First-principles data

* the aqueous cleavage of the W-O bond of WO2(OH)-OWO2OH (a cluster model of WO3) by HF2⁻, 3 further explicit waters, etchant at 1 mol/L, a path on which the metal first binds the new group: ωB97M-V/SMD//B3LYP-D4 (remark: this method missed its lab check; in ωB97M-V/SMD it lies below a neighboring minimum, so is no barrier from that side; includes the metal's uptake of water; the metal may hold too few waters; forms with a further bridge, which can be much lower, were left out) G_rel of the 1st TS (forming W–F bond, 25 °C, zero at separated reactants) -38.7 kJ mol⁻¹, ΔG(separated reactants → W-O cleavage TS3) at 25 °C -40.2 kJ mol⁻¹
* H3O⁺-mediated Si–O bond hydrolysis in Si(OSiH3)3–OH (SiO2 cluster model) in aqueous solution, with 3 extra explicit water molecules and 1 M etchant, via an associative route: ωB97M-V/C-PCM//B3LYP-D4 (remark: this method missed its lab check; in ωB97M-V/SMD it lies below a neighboring minimum, so is no barrier from that side; probably too high, as the hydronium must stay beside the bond) G_rel of the 1st TS (forming Si–O bond, 25 °C, zero at separated reactants) 72.4 kJ mol⁻¹
* oxidation of the Si–H bond in the SiGe cluster model SiH(GeH3)F–H by H2O2 in aqueous solution, 1 M etchant, +3 explicit H2O, multi-step oxidation: ωB97M-V/SMD//B3LYP-D4 (remark: this method missed its lab check; in ωB97M-V/SMD it lies below a neighboring minimum, so is no barrier from that side) first transition-state free energy with respect to infinitely separated reactants (silicon–oxygen bond formation and hydrogen transfer, 25 °C) 34.1 kJ mol⁻¹
* aqueous GeH2(OH)-SnH3 + HF2⁻ reaction (Ge–Sn cleavage, GeSn cluster model), reactants plus 3 explicit H2O, etchant conc. 1 M, direct non-adduct route: r²SCAN-D4/SMD//B3LYP-D4 (remark: this method missed its lab check; no saddle was found, so a constrained structure stands in for it) TS1 Gibbs energy minus the sum of the isolated reactant Gibbs energies (Ge-F formation, Ge-Sn scission, T = 25 °C) 95.5 kJ mol⁻¹
* aqueous cleavage of the As-O bond of As(OH)2-OAs(OH)2 (a cluster model of the native oxide of a III-V compound of As) by F⁻, with 3 extra explicit water molecules and 1 M etchant, via an associative route: ωB97M-V/SMD//B3LYP-D4 (remark: this method missed its lab check; the vibrations don't confirm a saddle) G_rel of the 1st TS (forming As–F bond, 25 °C, zero at separated reactants) 55.0 kJ mol⁻¹
* hydrolysis of the Si–Ge bond in the SiGe cluster model SiH2F-GeH3 by H2O in aqueous solution, in neat water with 3 additional explicit waters, associative route: ωB97M-V/C-PCM//B3LYP-D4 (remark: this method missed its lab check; in ωB97M-V/SMD it lies below a neighboring minimum, so is no barrier from that side) Gibbs activation energy ΔG‡ of TS1 measured from the separate reactants (2 H transfers with formation of the Si-O bond, 25 °C) 77.6 kJ mol⁻¹
* aqueous hydrolysis of the Si–O bond in the Ti silicate model cluster Si(OH)3-OTi(OH)3 with the assistance of H3PO4, with 3 extra explicit water molecules and 1 M etchant, via an associative route: r²SCAN-D4/SMD//B3LYP-D4 (remark: this method missed its lab check; in ωB97M-V/SMD it lies below a neighboring minimum, so is no barrier from that side; includes the metal's uptake of water; the metal may hold too few waters; forms with a further bridge, which can be much lower, were left out) G_rel of the 1st TS (forming Si–O bond, 25 °C, zero at separated reactants) 47.8 kJ mol⁻¹
* Si–C bond scission by water in the low-k SiOCH cluster model Si(OSiH3)(OH)2–CH3 under aqueous conditions, in neat water with 3 additional explicit waters, associative route: LC-ωPBE-D3(BJ)/SMD//B3LYP-D4 (remark: this method missed its lab check; in ωB97M-V/SMD it lies below a neighboring minimum, so is no barrier from that side) Gibbs activation energy ΔG‡ of TS1 measured from the separate reactants (2 H transfers with formation of the Si-O bond, 25 °C) 102.0 kJ mol⁻¹
* the aqueous cleavage of the In-As bond of In(OH)2(H2O)-AsH2 (a cluster model of InAs) by HF, 3 further explicit waters, etchant at 1 mol/L, a path on which the metal first binds the new group: LC-ωPBE-D3(BJ)/SMD//B3LYP-D4 (remark: this method missed its lab check; no saddle was found, so a constrained structure stands in for it; includes the metal's uptake of water; the metal may hold too few waters) G_rel of the 1st TS (forming In–F bond, 25 °C, zero at separated reactants) 15.3 kJ mol⁻¹
* the aqueous cleavage of the Si-O bond of SiF2-O in the ring SiF2O(SiH2O)2 (a cluster model of strained SiO2) by acid hydrolysis with H3O⁺, 3 further explicit waters, etchant at 1 mol/L, associative path: PBE0-D3(BJ)/SMD//B3LYP-D4 (remark: this method missed its lab check; in ωB97M-V/SMD it lies below a neighboring minimum, so is no barrier from that side; probably too high, as the hydronium must stay beside the bond) G_rel of the 1st TS (forming Si–O bond, 25 °C, zero at separated reactants) 73.4 kJ mol⁻¹, ΔG(isolated reactants → TS3) at 25 °C with Si-O bond breaking and H transfer in TS3 65.0 kJ mol⁻¹
* oxidation of the Ge–H bond in the germanium cluster model GeH(GeH3)(OH)-H by HO2⁻ in water, 1 M etchant, +3 explicit H2O, multi-step oxidation: ωB97M-V/SMD//B3LYP-D4 (remark: this method missed its lab check; no saddle was found, so a constrained structure stands in for it) G_rel of the 1st TS (forming Ge–O bond, 25 °C, zero at separated reactants) 23.4 kJ mol⁻¹
* the aqueous cleavage of the Si-O bond of Si(OSi(OH)3)2(OH)-OSi(OH)3 (a cluster model of SiO2) by water, 3 further explicit waters, in pure water, associative path: ωB97M-V/C-PCM//B3LYP-D4 (remark: this method missed its lab check; in ωB97M-V/SMD it lies below a neighboring minimum, so is no barrier from that side) first transition-state free energy with respect to infinitely separated reactants (silicon–oxygen bond formation and hydrogen transfer, 25 °C) 74.2 kJ mol⁻¹
* wet-chemical oxidation by aqueous HO2⁻ of the Si-Si bond of Si(OH)F-Si on a Si(100)-like edge of a 10-atom Si cage cluster passivated with H, 1 M etchant, +3 explicit H2O, multi-step oxidation: PBE0-D3(BJ)/SMD//B3LYP-D4 (remark: this method missed its lab check; no saddle was found, so a constrained structure stands in for it) G_rel of the 1st TS (forming Si–O bond, 25 °C, zero at separated reactants) 19.6 kJ mol⁻¹
* the aqueous cleavage of the Si-Ge bond of Si(GeH3)F2-GeH3 (a cluster model of SiGe) by F⁻, 3 further explicit waters, etchant at 1 mol/L, associative path: ωB97M-V/SMD//B3LYP-D4 (remark: this method missed its lab check; no saddle was found, so a constrained structure stands in for it) G_rel of the 1st TS (forming Si–F bond, 25 °C, zero at separated reactants) 31.5 kJ mol⁻¹
* Si-Si bond oxidation in an aqueous medium with HO2⁻ as the oxidant (silicon represented by a SiHF2-SiH3 cluster), 1 M etchant, +3 explicit H2O, multi-step oxidation: DLPNO-CCSD(T)/CBS//B3LYP-D4 plus ωB97M-V/SMD solvation (remark: this method missed its lab check; no saddle was found, so a constrained structure stands in for it; in ωB97M-V/SMD it lies below a neighboring minimum, so is no barrier from that side) G_rel of the 1st TS (forming Si–O bond, 25 °C, zero at separated reactants) 16.7 kJ mol⁻¹
* aqueous cleavage of the Ge-O bond of GeF3-OSiH3 (a cluster model of SiGe's oxide) by H2O2 (keeping its O-O bond), with 3 extra explicit water molecules and 1 M etchant, via an associative route: LC-ωPBE-D3(BJ)/SMD//B3LYP-D4 (remark: this method missed its lab check; no saddle was found, so a constrained structure stands in for it) first transition-state free energy with respect to infinitely separated reactants (germanium–oxygen bond formation and hydrogen transfer, 25 °C) 37.1 kJ mol⁻¹
* H3PO4-induced splitting of SiF3-OSiH3 (SiO2 model cluster) at its Si–O bond under aqueous conditions, with 3 extra explicit water molecules and 1 M etchant, via an associative route: DLPNO-CCSD(T)/CBS//B3LYP-D4 plus ωB97M-V/SMD solvation (remark: this method missed its lab check; in ωB97M-V/SMD it lies below a neighboring minimum, so is no barrier from that side) G_rel of the 1st TS (forming Si–O bond, 25 °C, zero at separated reactants) 36.3 kJ mol⁻¹, ΔG‡ for H transfer via TS3 measured from the separated reactants at 25 °C 32.6 kJ mol⁻¹
* aqueous oxidation of the Si-Si bond of Si(SiH3)F2-SiH3 (a cluster model of silicon) by H2O2 with H3O⁺, nonconcerted oxidation, 3 additional explicit H₂O, 1 M preformed etchant complex: r²SCAN-D4/SMD//B3LYP-D4 (remark: this method missed its lab check; in ωB97M-V/SMD it lies below a neighboring minimum, so is no barrier from that side) first transition-state free energy with respect to infinitely separated reactants (silicon–oxygen bond formation and hydrogen transfer, 25 °C) 35.5 kJ mol⁻¹
* aqueous Ge–Ge hydrolysis of the germanium model cluster Ge(GeH3)(OH)2–GeH3, in neat water with 3 additional explicit waters, associative route: ωB97M-V/SMD//B3LYP-D4 (remark: this method missed its lab check; in ωB97M-V/SMD it lies below a neighboring minimum, so is no barrier from that side) first transition-state free energy with respect to infinitely separated reactants (germanium–oxygen bond formation and hydrogen transfer, 25 °C) 100.5 kJ mol⁻¹, Gibbs free energy of TS3 (2 H transfers) relative to the separated reactants at 25 °C 129.6 kJ mol⁻¹
* the aqueous cleavage of the Si-Cl bond of Si(SiH3)3-Cl (a cluster model of silicon after a halogen's etch) by HO2⁻ (keeping its O-O bond), 3 further explicit waters, etchant at 1 mol/L, associative path: LC-ωPBE-D3(BJ)/SMD//B3LYP-D4 (remark: this method missed its lab check; no saddle was found, so a constrained structure stands in for it; in ωB97M-V/SMD it lies below a neighboring minimum, so is no barrier from that side) G_rel of the 1st TS (forming Si–O bond, 25 °C, zero at separated reactants) 25.9 kJ mol⁻¹
* the aqueous cleavage of the B-O bond of [B(OH)F2-OSiH3]⁻ (a cluster model of borosilicate glass) by water, 3 further explicit waters, in pure water, dissociative path: DLPNO-CCSD(T)/CBS//B3LYP-D4 plus ωB97M-V/SMD solvation (remark: this method missed its lab check; no saddle was found, so a constrained structure stands in for it) Gibbs energy of the first transition state relative to the separated reactants (B-O breaks, 25 °C) 110.0 kJ/mol
* aqueous Hf(OH)3-OHf(OH)3 + HF2⁻ reaction (Hf–O cleavage, HfO2 cluster model), 1 further explicit water, etchant at 1 mol/L, a path on which the metal first binds the new group: ωB97M-V/SMD//B3LYP-D4 (remark: this method missed its lab check; in ωB97M-V/SMD it lies below a neighboring minimum, so is no barrier from that side; includes the metal's uptake of water; the metal may hold too few waters; with so few waters the separated reactants lie too high, so the etchant seems too reactive; forms with a further bridge, which can be much lower, were left out) G_rel of the 1st TS (forming Hf–F bond, 25 °C, zero at separated reactants) -10.2 kJ mol⁻¹
* aqueous cleavage of the Si-H bond of Si(OSiH3)(SiH3)2-H (a cluster model of silicon's native oxide) by water, in neat water with 3 additional explicit waters, associative route: LC-ωPBE-D3(BJ)/SMD//B3LYP-D4 (remark: this method missed its lab check; in ωB97M-V/SMD it lies below a neighboring minimum, so is no barrier from that side) Gibbs activation energy ΔG‡ of TS1 measured from the separate reactants (2 H transfers with formation of the Si-O bond, 25 °C) 87.9 kJ mol⁻¹
* Ge-H scission by F⁻(aq) (SiGe model cluster: Ge(SiH3)F2-H), with 3 extra explicit water molecules and 1 M etchant, via an associative route: LC-ωPBE-D3(BJ)/SMD//B3LYP-D4 (remark: this method missed its lab check; no saddle was found, so a constrained structure stands in for it; in ωB97M-V/SMD it lies below a neighboring minimum, so is no barrier from that side) G_rel of the 1st TS (forming Ge–F bond, 25 °C, zero at separated reactants) 33.6 kJ mol⁻¹